First-principles data

CoAl2 (P-3m1) / revPBE / total magnetic moment per atom: 0.2 μB per atom
PdNiSi2 (Pmm2), under uniaxial strain of -1.5% in the [001] direction / PBEsol / longest Pd bond length in the first coordination shell: 2.823 Å / mean transverse normal strain: 0.539 %
MgMnSe2 (P-4m2) / AM05+U / average volume per atom: 26 Å³/atom
SnSiGe2 (R3m), +0.8% biaxial strain in the (0001) plane / MACE-MPA-0 (machine-learned potential) / average volume per atom: 26 Å³/atom
Al3In (I4/mmm), under biaxial strain of +2% in the (001) plane / RPBE (remark: doubtful: the k-mesh, or the interpolation on it, may be too coarse) / average volume per atom: 20 Å³/atom
IrCoCuAl (F-43m) / PET-OMat-S (machine-learned potential) / min. optical phonon freq. at Γ (imag. as negative): 153.7 cm-1
Hf2TaCN2 (Pm) / SCAN / average volume per atom: 11 Å³/atom
HZO (I4_1/a), under uniaxial strain of +2.4% in the [001] direction / PET-OMat-S (machine-learned potential) / E_strain: 4.792 meV/atom / σ (uniaxial, tension positive): 5.322 GPa